Sc<sub>5</sub>Ru (Cmmm); r2SCAN; calculated density: 4.21 g/cc; energy relative to competing phases: 171 meV/atom; cohesive energy E<sub>c</sub>: 4.49 eV per atom; density of states at the Fermi energy: 0.75 per eV per atom
ScTiN<sub>2</sub> (R-3m); PBEsol; calculated density: 4.98 g/cc; energy relative to competing phases: -6 meV/atom; density of states at the Fermi energy: 0.32 per eV per atom